Simulation summary

crystal & space group & functional & atomic volume [Å³/atom] \\
\hline
BaAl2B2O7 & R32 & optB88-vdW & 15.2 \\